Simulation summary

formula; symmetry; theory; energy relative to the composition-weighted average of Tl₃VS₄ and Tl₃VSe₄ in their I4̄3m forms [meV/atom]
S₂Se₂Tl₃V; Fmm2, orthorhombic; PET-OMat-S (machine-learned potential); -3.690